Crystal & Theory & Remark & Formation energy w.r.t. Nb(s) + CH$_{4}$(g) + NH$_{3}$(g) + H$_{2}$(g) [eV] \\
\hline
Nb(CH3NCH2)(N(CH3)2)4 adsorbed on Si-terminated NbSi2(10-12) & RPBE//rev-vdW-DF2 & the same calculation in rev-vdW-DF2 missed its lab check & 12.98 \\